Computed values

At the r²SCAN+U level, triclinic Ba2Fe(BO3)2 (space group #2) (T/K = 300) shows a percentage ratio of third-order to harmonic forces under classical thermal sampling of 15, a four-phonon share of heat-carrying phonon scattering in per cent of 14 and a tunnelling contribution as a percentage of thermal conductivity of 12.
At the r2SCAN level, the tellurium 3d core state in cubic Hg3CdTe4 (space group #215) (reference: NiTe2, in space group 164) shows a core-electron binding energy (CEBE) measured from the Fermi level of 572.20 eV, a XPS binding energy shift of -0.42 eV, an initial-state contribution to the binding energy shift of -0.82 eV and a final-state contribution to the CLS of 0.40 eV.